{"formula": "GeHfO3", "sg": "Pm-3m", "case": "on the lattice of GeTiO3", "xc": "GGA-PBEsol", "remark": "without LO-TO splitting", "highest zone-center phonon [cm⁻¹]": 902}
{"formula": "RuCo₇", "sg": "Amm2", "xc": "SevenNet-l3i5 (machine-learned potential)", "remark": "without LO-TO splitting", "highest zone-center phonon [cm⁻¹]": 282}
{"formula": "Ga₂BSbAs₂", "sg": "P3m1", "xc": "PET-OMAD-S (machine-learned potential)", "remark": "without LO-TO splitting", "highest zone-center phonon [cm⁻¹]": 594}
{"formula": "niobium disulphide", "case": "nanosheet, +1% biaxial strain in its plane", "xc": "GGA-PBEsol", "remark": "without LO-TO splitting", "highest zone-center phonon [cm⁻¹]": 380}
{"formula": "Ta₃NbC₄", "sg": "Pm3̄m", "case": "+2.4% biaxial strain in the (001) plane", "xc": "SevenNet-l3i5 (machine-learned potential)", "remark": "without LO-TO splitting", "highest zone-center phonon [cm⁻¹]": 546}
{"formula": "MoWS₄", "sg": "P6̄m2", "case": "-2% biaxial strain in the (0001) plane", "xc": "DFT-LDA", "remark": "without LO-TO splitting", "highest zone-center phonon [cm⁻¹]": 481}
{"formula": "TaW", "sg": "Cmmm", "case": "-3.6% biaxial strain in the (100) plane", "xc": "GGA-PBEsol", "remark": "without LO-TO splitting", "highest zone-center phonon [cm⁻¹]": 219}
{"formula": "TiW4Ru5", "sg": "P4/mmm", "xc": "PET-OMAD-S (machine-learned potential)", "remark": "without LO-TO splitting", "highest zone-center phonon [cm⁻¹]": 286}
{"formula": "V4HfCN4", "sg": "R3m", "xc": "GFN1-xTB (tight binding)", "remark": "doubtful: it relaxed to a cell whose proportions differ from the given one's by over 8%; without LO-TO splitting", "highest zone-center phonon [cm⁻¹]": 515}
{"formula": "manganese dichloride", "case": "nanosheet", "xc": "GGA-PBE", "remark": "without LO-TO splitting", "highest zone-center phonon [cm⁻¹]": 270}
{"formula": "Ga₂Al₂SbAs₃", "sg": "P4̄m2", "xc": "GFN1-xTB (tight binding)", "remark": "without LO-TO splitting", "highest zone-center phonon [cm⁻¹]": 362}
{"formula": "Ge₂SeTe", "sg": "P4/mmm", "case": "at 2 GPa", "xc": "GGA-PBEsol", "remark": "without LO-TO splitting", "highest zone-center phonon [cm⁻¹]": 119}